Simulation summary

According to DFT-LDA, the (10-11) surface of RuIr4 (R-3m) (9.3 Å film) has a DOS within ~0.2 eV of EF of 1.175 states/eV per atom.